First-principles data

compound, space group, method, remark, total-energy difference E − E_Pnma [meV/atom]
neptunium (Np), Im-3m, LDA (VWN), doubtful: it includes the strain energy of another functional's geometry, 455.5
TaCo, R-3m, PET-OMat-S (machine-learned potential), -, 431.3
HfNiGe, P-62m, MS-PBEl, doubtful: it includes the strain energy of another functional's geometry, 53.49
cubic CaTiO3, Pm-3m, LDA+U, -, 91.44
HgCl2, P-3m1, PET-MAD-S 1.6 (machine-learned potential), doubtful: it includes the strain energy of another functional's geometry, 44.41
mercuric oxide (HgO), F-43m, LDA, doubtful: it includes the strain energy of another functional's geometry, 154.2
VNiSi, P-62m, PBEsol+SOC, not the ground state; doubtful: it includes the strain energy of another functional's geometry, 49.56
OF2, P42/mnm, vdW-DF-cx, -, 482.7
IrGe, P63mc, WC, doubtful: it includes the strain energy of another functional's geometry, 615.3
tin(II) bromide (SnBr2), P42/mnm, r2SCAN+rVV10, -, 61.01
ScPdGa, P-6m2, HSE06, doubtful: it includes the strain energy of another functional's geometry, 50.10
SnCl2, Fm-3m, r2SCAN+rVV10, -, 70.73
CO2-III, Cmce, r2SCAN-L, doubtful: it includes the strain energy of another functional's geometry, -3.37
NbNiSi, Imm2, RPA@r2SCAN, -, 72.31